According to ωB97M-V//PBE0-D3(BJ), the gas-phase reaction MgCp(vinyl) → MgCp + vinyl (remark: not checked against measurements) has a bond dissociation enthalpy at 298 K of 313.2 kJ/mol, a free energy change ΔG for the reaction at 298 K, 1 bar of 270 kJ/mol, a free energy change ΔG for the reaction at 500 K, 1 bar of 239 kJ/mol and a free energy change ΔG for the reaction at 700 K, 1 bar of 208 kJ/mol.
At the r2SCAN level, W [Im-3m, no. 229] (uniaxial tension along [111] superimposed on a constant hydrostatic pressure of 4 GPa, other stress components relaxed, stress and strain relative to the hydrostatic state) shows a Cauchy stress at 15% tensile strain of 35.4 GPa, a Cauchy stress at 17.5% tensile strain of 38.9 GPa, a Cauchy stress at 20% tensile strain of 41.7 GPa, a Cauchy stress at 22.5% tensile strain of 43.9 GPa, a Cauchy stress at 25% tensile strain of 45.1 GPa and a Cauchy stress at 27.5% tensile strain of 44.3 GPa.
At the RPBE//r2SCAN+rVV10 level, the reaction BuCHCH2 → C6H11* + H* (by C-H scission; BuCHCH2 = 1-hexene) on bare Ru(0001) (1.01 nm² cell) (remark: not checked against measurements) shows a reaction energy to the adsorbed products, relative to the separated reactants of -0.35 eV.
At the r2SCAN level, an O atom (bonded to 3 Ga; 3.06 Å from the defect) at an O vacancy holding two H (charge +2; as one H on metal and a hydroxyl; the missing O was bonded to 4 Ga; nearest metals Ga at 1.8 Å, Ga at 2.1 Å, Ga at 2.2 Å, Ga at 2.4 Å and Ga at 3.3 Å) in Ga₂O₃ in the amorphous phase (remark: not checked against measurements; a learned potential made the glass; without the cell's charged background, about 0.2 eV higher per unit of positive charge; with the core hole its sign may differ) shows an initial-state O 1s core-level binding energy shift relative to the O average in the defect-free film of 0.49 eV and an initial-state O 1s core-level binding energy shift relative to the same atom in the defect-free structure of 0.51 eV.
At the r2SCAN level, an O atom (bonded to 3 Ga; 2.62 Å from the defect) at interstitial H (charge -1; as H on metal; nearest metals In at 2.0 Å, Ga at 2.1 Å, In at 2.2 Å, Ga at 2.6 Å and Ga at 3.0 Å) in amorphous In-Ga-Zn oxide (In:Ga:Zn = 2:2:1) (remark: such values missed their lab check; a learned potential made the glass; usually not the lowest form at this charge) shows a ¹⁷O QCC (C_Q) of 6.16 MHz and an EFG asymmetry parameter η of 0.53.
At the DLPNO-CCSD(T)/CBS//B3LYP-D4 plus ωB97M-V/SMD solvation level, Si–C bond scission in SiF₃-CH₃, a molecular model of low-k organosilicate glass, via acidic hydrolysis with H₃O⁺ in water (4 additional explicit water molecules, 1 M etchant, associative pathway, not the lowest path found) (remark: this method missed its lab check; probably too high, as the hydronium must stay beside the bond) shows a maximum Gibbs energy rise from the reactants or any minimum to a later transition state at 25 °C of 189.4 kJ/mol.
According to r2SCAN-D4//ωB97X-D3(BJ), the GeCl(NH₂)₂⁺ + NH₂ + 2e⁻ channel in electron ionization of gas-phase GeCl(NH₂)₃ (remark: not checked against measurements) has a minimum energy thermochemically required for the reaction at 0 K of 10.38 eV.
At the transition-state theory on HSE06-D3(BJ)//r2SCAN+rVV10 level, dimethylbis(methylcyclopentadienyl)hafnium adsorbed on a full inhibitor layer of acetic acid (bound by AcOH + OH* → C2H3O2* + H2O; 6.7 per nm²) on amorphous HfO2 with 6.7 OH per nm² (1.19 nm² cell, gas at 10 Pa) (remark: not checked against measurements; one patch of a glass that a learned potential made; with estimated vibrations) shows a log10 of the equilibrium fractional coverage by the intact molecule at 250 °C, ignoring reactions of -7.0.
At the DD-r2SCAN level, Rh on Zr's site in monoclinic ZrO2 [P21/c] (net spin 2 μB at charge +1 and 1 μB at charge 0) shows a (+/0) defect level above the top of the valence band of 1.35 eV and a donor ionization energy (+/0) of 4.66 eV.
According to ωB97M-V//PBE0-D3(BJ), the gas-phase reaction Zn(OiPr)2 → Zn(OiPr) + OiPr (remark: not checked against measurements) has a bond dissociation enthalpy at 298 K of 355.6 kJ/mol, a free energy change ΔG for the reaction at 298 K, 1 bar of 301 kJ/mol, a free energy change ΔG for the reaction at 500 K, 1 bar of 260 kJ/mol and a free energy change ΔG for the reaction at 700 K, 1 bar of 220 kJ/mol.
According to RPBE//rev-vdW-DF2, the reaction Mo(NH2)F5* → MoF5* + NH2* on Mo/N-terminated β-Mo2N(001) has an Ea from the adsorbed reactant of 0.77 eV.
According to r2SCAN-D4/SMD//B3LYP-D4, the aqueous cleavage of the Si-O bond of Si(OH)2F-OH by H3PO4 (3 further explicit waters, etchant at 1 mol/L, associative path) (remark: this method missed its lab check; the change with temperature is unreliable) has a log10 of the per-bond transition state theory rate in s⁻¹ at 80 °C in 1 M etchant of 5.6 and a log10 of the per-bond transition state theory rate in s⁻¹ at 160 °C in 1 M etchant of 5.1.